crystal	symmetry	theory	bandgap pressure coefficient αP [meV/GPa]	calculated volumetric deformation potential of the energy gap [eV]	calculated slope of the minimum direct gap vs. ln(V/V0) [eV]	d ln M/d ln V	B [GPa]
zinc molybdenum oxide (ZnMo2O4)	P1	r2SCAN+U	21.4	-3.39	-2.64	0.44	158